{"compound": "In7GaSe5S3", "space_group": "P3m1", "system": "Al-on-In substitution (site 1 of 7), 14.3% Al doping", "method": "evGW@r²SCAN", "calculated largest gap near E_F [eV]": 1.827, "calculated highest occupied to lowest unoccupied eigenvalue gap [eV]": 1.827}
{"compound": "RbLi2AcBi2", "space_group": "P-3m1", "system": "(11-20) slab, 9.8 Å thick", "method": "BEEF-vdW", "valence band maximum below the vacuum level [eV]": 3.54}
{"compound": "CaSc4Pd5", "system": "(110) film, about 9 Å thick (on the ordered crystal's own axes), with Sr for the outermost Ca", "method": "DFT-PBEsol", "avg. NN distance r_NN [Å]": 2.714, "out-of-plane distance between the outermost atoms [Å]": 8.146, "d_NN between a substituted site and the rest of the film [Å]": 3.249}
{"compound": "ZrTaIr6", "space_group": "P4/mmm", "system": "neutral Ir vacancy defect (site 1 of 2), pure-element reservoirs, 32-atom supercell", "method": "r²SCAN+SOC", "defect formation enthalpy ΔH_f [eV]": 3.22}
{"compound": "C49 TiSi2", "space_group": "Cmcm", "system": "(110) surface, 17.0 Å film", "method": "HSE12s", "remark": "doubtful: it includes the strain energy of another functional's geometry", "surface formation energy [J/m²]": 2.05}
{"compound": "BaCuAs", "space_group": "P63/mmc", "system": "neutral interstitial F, pure-element reservoirs, 24-atom supercell", "method": "DFT-PBEsol", "defect formation enthalpy ΔH_f [eV]": -3.66}
{"compound": "Ba2CdBi2", "space_group": "Cmc21", "system": "(100) surface, 10.0 Å film", "method": "DFT-PBEsol", "valence band maximum below the vacuum level [eV]": 3.58}
{"compound": "Sc3InGaN5", "space_group": "R3m", "system": "neutral interstitial O, pure-element reservoirs, 40-atom supercell", "method": "r²SCAN+D3(BJ)-ATM", "remark": "doubtful: it includes the strain energy of another functional's geometry", "defect formation enthalpy ΔH_f [eV]": 0.81}
{"compound": "Ta2NbMo8", "space_group": "C2/m", "method": "MVS", "D(E) averaged from about 0.4 eV below to about 0.4 eV above E_F [states/eV per atom]": 0.502}
{"compound": "ZnRhF6", "space_group": "R-3", "system": "(10-10) surface, 5.8 Å film", "method": "DFT (r2SCAN)", "highest spin magnetic moment among all atomic sites [μ_B]": 0.581}
{"compound": "perovskite CaHfS3", "system": "(100) slab, 3.5 Å thick", "method": "DFT (r2SCAN)", "surface formation energy [J/m²]": 1.05}
{"compound": "PtCu2", "space_group": "P-3m1", "system": "(11-20) slab, 4.0 Å thick", "method": "DFT (r2SCAN)", "D(E) averaged from about 0.2 eV below to about 0.2 eV above E_F [states/eV per atom]": 0.796}